HSE06 run on MgSiO3 perovskite, H in an interstitial position finished: (+/-) level relative to the valence band maximum = 6.00 eV, (+/-) level's depth below the conduction band minimum = 1.94 eV
r²SCAN+rVV10 run on GaInCu2Te4(101) slab (I-42m), terminated by a half layer of In, with Te beneath finished: surface energy γ = 0.67 J/m^2
r²SCAN run on Lu2Ru1.75Sn0.25O7 (Fd-3m), random alloy finished: enthalpy of formation = -2.46 eV/atom
r²SCAN+rVV10 run on SnCsSe3(010) slab (P-1), Cs-terminated, with Se beneath, from the bulk band edges finished: EA = 3.35 eV